Simulation summary

crystal	symmetry	system	theory	remark	result
W (wolfram)	Im3̄m, no. 229	Ge_W at the unstable stacking fault along the 1/2[111̄] slip path on (112)	DFT (r2SCAN)	not checked against measurements	segregation energy at the site closest to the fault plane (negative = bound) -1.304 eV
Ga–O bond cleavage in Ga(OH)₂(H₂O)-OGa(OH)₂(H₂O) (a cluster model of Ga₂O₃) by HF₂⁻ in aqueous solution	-	3 further explicit waters, etchant at 1 mol/L, a path on which the metal first binds the new group	PBE0-D3(BJ)/SMD//B3LYP-D4	this method missed its lab check; the change with temperature is unreliable; rough, as its top isn't a saddle; the metal has fewer neighbors than in many solids, so may react far more easily than its film; the metal may hold too few waters; ωB97M-V's barriers on metals are below measured ones; forms with a further bridge, which can be much lower, were left out	log10 k (Eyring, per bond, k in s⁻¹, 80 °C, 1 M etchant) 9.6
low-density a-InGaZnO₄ (ρ = 5.53 g/cm³)	-	Ga atom (bonded to 4 O at 1.84 to 1.86 Å), defect-free, quenched sample 8	HSE06 on r2SCAN geometries	such values missed their lab check; a learned potential made the glass; the sign means little, as η is near 1	⁷¹Ga C_Q -7.2 MHz
[In(H₂O)₆]³⁺ + C₂H₄N₄ ⇌ [In(C₂H₄N₄)(H₂O)₅]³⁺ + H₂O in water	-	ligand, in any protonation state: 3-amino-1,2,4-triazole	PBE0-D3(BJ)/SMD//B3LYP-D4 with 12 explicit outer waters	the same calculation in ωB97M-V/SMD missed its lab check; the method's mean absolute error on like measurements is 2.2 log units	log10 of the stability constant at 25 °C 3.4